BiWO4F [#12] was studied in DFT (r2SCAN), where its hole mass (at 19° from a) equals 1.7 m_e, its hole mass (along b) equals 1.9 m_e and its hole mass (at 19° from the normal to the ab plane) equals 3.2 m_e. Within DFT (r2SCAN), Er2OS2 [#14] is found to have a hole mass (at 13° from c) of 0.52 m_e, a hole mass (at 13° from the normal to the bc plane) of 2.3 m_e and a hole mass (along b) of 2.7 m_e. Within r2SCAN+rVV10, C18H13Cl2N3OS [#2] is found to have a hole mass (at 21° from [101]) of 14 m_e. C4H8N10O2 [P-1] was studied in r2SCAN+rVV10, where its hole mass (at 18° from [10−1]) equals 29 m_e. AgCdVO4 [#62] was studied in DFT (r2SCAN), where its hole mass (along b) equals 1.4 m_e, its hole mass (along c) equals 7.4 m_e and its hole mass (along a) equals 8.9 m_e. Be3N2 [#194] was studied in DFT (r2SCAN), where its hole mass (in the ab plane) equals 1.0 m_e and its hole mass (along c) equals 1.9 m_e. Within r2SCAN+rVV10, LaNI [C2/m] is found to have a hole mass (along a) of 0.35 m_e, a hole mass (along b) of 2.2 m_e and a hole mass (normal to the ab plane) of 14 m_e. Within r2SCAN+rVV10, Ca2PuBr6 [#148] is found to have a hole mass (along c) of 44 m_e.